First-principles data

We ran HSE06 ΔSCF on r2SCAN geometries on an O atom (neighbours Zn at 1.98 Å (which has 4 O), Zn at 2.02 Å (4 O), Zn at 2.10 Å (3 O), Zn at 2.16 Å (4 O), Zn at 2.30 Å (4 O); 2.86 Å from the defect) at an O vacancy (charge 0; the missing O was bonded to 4 Zn; nearest metals Zn at 1.5 Å, Zn at 1.5 Å, Zn at 1.9 Å, Zn at 2.4 Å and Zn at 3.4 Å) in amorphous Ga-Zn mixed oxide with a molar Ga-to-Zn ratio of 1:5 (remark: not checked against measurements; a learned potential made the glass) and found that its O 1s BE shift vs. mean O BE of the defect-free film is -0.24 eV.
When H<sub>i</sub>-Ga<sub>Si</sub> in zinc-blende SiGe (an ordered alloy, charge -1, spin 1/2, about Cs symmetry, nucleus: Si with 4 Ge at 2.39 to 2.40 Å, 8.23 Å from the atom with the most spin, mean of 2 alike) is calculated with DD-PBE0 on HSE06 geometries (remark: this charge is never the stable one; probably depends on the cell's size), the ∫(ρ↑ − ρ↓) dV over the atom's Voronoi cell is 0.015 electrons.
When an excess Zr atom in non-crystalline TaB<sub>2</sub> (inserted into the largest voids, then relaxed, average over sites) is calculated with r2SCAN (remark: this method missed its lab check; a learned potential made the glass; single hops understate the barrier to diffusion), the lowest hopping barrier (single jump) is 3.05 eV and the E<sub>sol</sub> at the TS of the minimum-barrier hop (vs. bulk Zr) is 2.61 eV.
When Pb on Zn's site in ZnInGaO4 (R3m) (ordered model, charge +2, no free-carrier scattering, 1e20 defects/cm³, 300 K, relaxation-time approximation) is calculated with HSE06 (partly with r2SCAN force constants) + T-matrix and Boltzmann transport (remark: the same calculation in r2SCAN missed its lab check on dopants that give free carriers; the defect's scattering is probably a little low; the real, disordered material conducts heat much less well), the phonon frequency at 50% thermal conductivity accumulation is 1.3 THz and the cutoff phonon mean free path for 50% accumulation of κ<sub>lat</sub> is 200 nm.
When Si<sub>2</sub>Cl<sub>6</sub> adsorbed on the CO-precovered Si-terminated NiSi<sub>2</sub>(111) surface (5.2 CO/nm²) (A = 1.15 nm²) is calculated with rev-vdW-DF2, the longest Cl–Si bond in the adsorbed species is 2.06 Å and the Si–Si bond length in the adsorbate is 2.34 Å.
When the recoil ejection of F from the surface of fluorinated α-Al2O3(0001), with 15.3 bridging F per nm², then modified (O replaced by 2 F: 0.7 per nm²) (outermost F atom with 1 F-Al bond to the surface, recoil along the outward surface normal, 1.37 nm² cell, 0 K) is calculated with r2SCAN molecular dynamics (remark: not checked against measurements), the estimated outward translational energy of the desorbed F atom after a recoil of 8.38 eV is 0.10 eV and the estimated outward translational energy of the desorbed F atom after a recoil of 10.15 eV is 2.33 eV.
When a random O atom in amorphous In-Zn mixed oxide with a molar In-to-Zn ratio of 1:5 (without defects) is calculated with r2SCAN with a full core hole (remark: such values missed their lab check; a learned potential made the glass), the center of gravity of the O K-edge absorption between 528 and 548 eV, averaged over the 6 sites with 2 In and 2 Zn nearest neighbors (1 eV broadening, calibrated against the experimental ZnO peak) is 538.56 eV, the center of gravity of the O K-edge absorption between 528 and 548 eV, averaged over the 4 sites with 1 In and 2 Zn nearest neighbors (1 eV broadening, calibrated against the experimental ZnO peak) is 538.36 eV, the center of gravity of the O K-edge absorption between 528 and 548 eV, averaged over the 20 sites with 1 In and 3 Zn nearest neighbors (1 eV broadening, calibrated against the experimental ZnO peak) is 538.63 eV and the 16-site mean of the normalised first moment M<sub>1</sub>/M<sub>0</sub> of the O K-edge XAS for absorbers bonded to 4 Zn (528–548 eV integration window, 1 eV broadening, calibrated against the measured ZnO peak) is 538.56 eV.
When a Si dangling bond (backed by three Si, a model of the Pb1 centre) with Al in place of the Si near the interface of Si<sub>4</sub>O<sub>5</sub>N<sub>2</sub>/Si(001) (located in Si, interface 2 at a distance of 1.1 Å) is calculated with TASK (remark: one site in one model; the same calculation in HSE06 missed its lab check), the trap energy E<sub>T</sub> − E<sub>V</sub> for the +2/0 transition, referenced to the Si valence band is 0.06 eV.